Computed values

Formula, Symmetry, Case, Method, Remark, Result, measured
rhombohedral CuInCl4, "R-3m, #166", -, PBE+D3(BJ), -, lattice constant a 5.344 Å; lattice constant c 16.50 Å; density 3.909 g/cm³; mean distance to the nearest neighbour 2.247 Å, -
ordered AlTe0.25Se0.5S0.25, -, "nanosheet, ΔL/L0 = +4% along the in-plane direction orthogonal to a shortest lattice vector, other dimensions clamped", PBE0@PBE, doubtful, ionization potential 6.17 eV, -
orthorhombic GaAlBP3, "C2221, #20", -, DFT (PBE), -, mean electron effective mass 0.35 electron masses, -
monoclinic ordered HgS0.5Se0.5, "Cm, #8", "+2.4% biaxial strain in (001), no Poisson relaxation", DFT (PBEsol), -, "energy relative to the unstrained cell 10.05 meV/atom; mean in-plane stress, positive in tension 2.554 GPa", -
AlB3N4, P-4m2, +3% biaxial strain in the (110) plane, r2SCAN meta-GGA, -, "hole mass (harmonic mean over directions) 0.715 m_e; energy relative to the unstrained cell 24.47 meV/atom; mean in-plane stress, positive in tension 18.53 GPa", -
indium(II) telluride, -, nanosheet, DFT (PBE), -, electron affinity 4.05 eV, -
hexagonal WSnSe4, "P-6m2, #187", -, rev-vdW-DF2, -, lattice constant a 3.515 Å; lattice constant c 12.94 Å; density 7.421 g/cm³; mean distance to the nearest neighbour 2.657 Å, -
wurtz-stannite Li2CdSnS4, -, -, DFT (PBEsol), -, hole mass (harmonic mean over directions) 0.766 m_e, -
wurtzite cadmium(II) sulfide, -, under biaxial strain of +2.4% in the (0001) plane, PBE0@PBE, -, calculated smallest direct gap 2.737 eV, "unstrained CdS (hexagonal, P63mc): band gap 2.42 eV"
monoclinic ordered NiGe0.25Si0.75, "Pm, #6", -, DFT (PBEsol), -, calculated band gap 0.00 eV, -
trigonal Cd6S5Se, "P3m1, #156", -, Stillinger-Weber (force field), -, elastic constant C44 36.97 GPa; Poisson's ratio (Hill average) 0.229; longitudinal speed of sound in a polycrystal 4.745 km/s; transverse speed of sound in a polycrystal 2.815 km/s; elastic Debye temperature 316.1 K, -
La2SSe2, -, nanosheet, HSEsol, -, calculated smallest direct gap 3.174 eV, -
trigonal ordered Cd0.5Zn0.5S0.5Se0.5, "P3m1, #156", -, SevenNet-0 (machine-learned potential), without LO-TO splitting, highest zone-center phonon frequency 261 cm⁻¹, -
tetragonal La2WO6, "I-42m, #121", -, PET-OMAD-S (machine-learned potential), -, lowest optical phonon at the zone centre (negative if imaginary) -96.44 cm⁻¹, -
rhombohedral In5N2As3, "R3m, #160", uniaxial strain ε = +0.8% along [0001], DFT (PBEsol), -, volume 22.7 Å³ per atom, -
hexagonal ordered Hf0.5Zr0.5N, "P-6m2, #187", under biaxial strain of -3% in the (0001) plane, DFT (PBE), -, calculated band gap 0.00 eV, -